Simulation summary

crystal & space group & theory & result \\
\hline
V₂Ni₄Pt₃ & P-1, #2 & r2SCAN meta-GGA & resistivity–mean free path product along the worst axis 14.7 ×10⁻¹⁶ Ω m²; current spin polarisation P 0.0 % \\
CrGa₂Al₈ & C2/m, #12 & r2SCAN meta-GGA & resistivity–mean free path product along the worst axis 18.9 ×10⁻¹⁶ Ω m² \\